Simulation summary

Au₂SnBi (#59) was studied in PET-OMAD-S (machine-learned potential), where its bulk modulus K equals 85 GPa. ZrTi₃Pt₄Pd₈ (#139) was studied in EAM (force field), where its bulk modulus K equals 176 GPa. SrMgO₂ (#152) was studied in rigid-ion Morse (force field), where its bulk modulus K equals 78 GPa. Within PET-OMat-S (machine-learned potential), Zn2Ge2SbP3 (C2) is found to have a bulk modulus K of 63 GPa. Nb5V3Pd (Imm2) was studied in MACE-MPA-0 (machine-learned potential), where its bulk modulus K equals 178 GPa. Within DFT-PBEsol, Ba4PdAu (C2/c) is found to have a bulk modulus K of 14 GPa. Ba₂HgO₂Br₂ (#12) was studied in DFT-PBEsol, where its bulk modulus K equals 38 GPa. Within DFT-PBEsol, Sc₃SiC (#221) is found to have a bulk modulus K of 116 GPa.